Simulation summary

According to PET-OMat-S (machine-learned potential), hexagonal Ni₃ScB₂ in P6/mmm, No. 191 has a frequency of the lowest Γ-point optical mode (negative values denote imaginary frequencies) of 145.9 cm^-1. At the PET-MAD-S 1.6 (machine-learned potential) level, hexagonal ordered Zr₀.₁₂₅Ti₀.₈₇₅S in P-6m2, No. 187 shows a frequency of the lowest Γ-point optical mode (negative values denote imaginary frequencies) of 149.4 cm^-1. According to DFT-HSE06, orthorhombic Ga₂CoZr in Cmcm, No. 63 has a frequency of the lowest Γ-point optical mode (negative values denote imaginary frequencies) of 119.0 cm^-1. At the PET-OMat-S (machine-learned potential) level, orthorhombic Co₅Mg₂O₇ in Imm2, No. 44 shows a frequency of the lowest Γ-point optical mode (negative values denote imaginary frequencies) of 60.23 cm^-1. At the PET-OMat-S (machine-learned potential) level, a 2D form of PuCl₃ shows a frequency of the lowest Γ-point optical mode (negative values denote imaginary frequencies) of 43.24 cm^-1. According to DFT-PBEsol, tetragonal Au₂ZrSc₃ in P4/mmm, No. 123 has a frequency of the lowest Γ-point optical mode (negative values denote imaginary frequencies) of 56.81 cm^-1. At the SevenNet-0 (machine-learned potential) level, SrAl2ZrO6 in P4/mmm shows a frequency of the lowest Γ-point optical mode (negative values denote imaginary frequencies) of -232.8 cm^-1. According to DFT-PBEsol, monoclinic USr₂P₂O₁₀ in C2/m, No. 12 has a frequency of the lowest Γ-point optical mode (negative values denote imaginary frequencies) of -58.16 cm^-1, an average electronic part of the relative permittivity of 3.252 and a n∞ (orientational average) of 1.803. According to SevenNet-0 (machine-learned potential), hexagonal CuTiSi in P6₃/mmc, No. 194 has a frequency of the lowest Γ-point optical mode (negative values denote imaginary frequencies) of 59.66 cm^-1. At the MACE-MPA-0 (machine-learned potential) level, tetragonal ZnCu₂Hf in P4/mmm, No. 123 shows a frequency of the lowest Γ-point optical mode (negative values denote imaginary frequencies) of 81.46 cm^-1. According to PET-OMat-S (machine-learned potential), Pb3Hg2Te5 in R-3m has a frequency of the lowest Γ-point optical mode (negative values denote imaginary frequencies) of -52.10 cm^-1. According to PET-OMat-S (machine-learned potential), orthorhombic TlCu₂BSe₄ in Ama2, No. 40 has a frequency of the lowest Γ-point optical mode (negative values denote imaginary frequencies) of 31.59 cm^-1. According to DFT-PBEsol, NbMo2Ni in R-3m has a frequency of the lowest Γ-point optical mode (negative values denote imaginary frequencies) of -35.70 cm^-1. At the SevenNet-0 (machine-learned potential) level, triclinic InSeO₃F in P-1, No. 2 shows a frequency of the lowest Γ-point optical mode (negative values denote imaginary frequencies) of 54.47 cm^-1. According to PET-OMat-S (machine-learned potential), orthorhombic CoV₅ in Cmmm, No. 65 has a frequency of the lowest Γ-point optical mode (negative values denote imaginary frequencies) of 144.9 cm^-1. At the MEAM (force field) level, hexagonal Pd₃V in P6₃/mmc, No. 194 shows a frequency of the lowest Γ-point optical mode (negative values denote imaginary frequencies) of 102.4 cm^-1. According to SevenNet-0 (machine-learned potential), SbGaCl6 in R-3 has a frequency of the lowest Γ-point optical mode (negative values denote imaginary frequencies) of -70.70 cm^-1. According to optB88-vdW, antifluorite Mg₂Si has a frequency of the lowest Γ-point optical mode (negative values denote imaginary frequencies) of 257.0 cm^-1. At the rVV10 level, monoclinic C₄H₄N₆S₅ in P2₁/c, No. 14 shows a frequency of the lowest Γ-point optical mode (negative values denote imaginary frequencies) of 37.73 cm^-1. According to PET-OMAD-S (machine-learned potential), hexagonal TiHfSb in P-62m, No. 189 has a frequency of the lowest Γ-point optical mode (negative values denote imaginary frequencies) of 79.39 cm^-1. At the PET-OMat-S (machine-learned potential) level, KMnOSe in P4/nmm (remark: not the ground state) shows a frequency of the lowest Γ-point optical mode (negative values denote imaginary frequencies) of 28.99 cm^-1. According to PET-OMAD-S (machine-learned potential), tetragonal Bi₄Pt₄Zr₂Hf in I-42m, No. 121 has a frequency of the lowest Γ-point optical mode (negative values denote imaginary frequencies) of 65.51 cm^-1. At the PET-OMat-S (machine-learned potential) level, tetragonal Pt₅Cr in P4/mmm, No. 123 shows a frequency of the lowest Γ-point optical mode (negative values denote imaginary frequencies) of 49.51 cm^-1. At the GAM level, tetragonal AgSbS₂ in P4mm, No. 99 shows a frequency of the lowest Γ-point optical mode (negative values denote imaginary frequencies) of -155.6 cm^-1.